{"formula": "Ni3IrCo4", "sg": "C222", "xc": "LDA", "net moment [μB/atom]": 1.05}